hexagonal VPdGe (space group P-62m, no. 189) by DFT (r2SCAN) (remark: not the ground state) => DOS within ~0.2 eV of EF 0.702 states/eV per atom, degree of spin polarisation around EF 29.26 %, max. atomic spin moment ms 1.945 Bohr magnetons
orthorhombic HfTaSi (space group Ima2, no. 46), in the HfZrSi lattice by BEEF-vdW => DOS within ~0.2 eV of EF 0.602 states/eV per atom
trigonal MgLaNi₂Ge₂ (space group P-3m1, no. 164), in the MgLaNi₂Si₂ lattice by hybrid DFT (HSE06) => DOS within ~0.2 eV of EF 0.467 states/eV per atom
orthorhombic BaSrCu₃O₅ (space group Amm2, no. 38) by DFT (LDA) => DOS within ~0.2 eV of EF 0.323 states/eV per atom